Simulation summary

Compound; Symmetry; Case; Functional; DOS within ~0.2 eV of EF [states/eV per atom]
Ti3Ru2Cu; P4/mmm, No. 123; (101) surface, 8.7 Å film; vdW-DF3-opt2; 0.993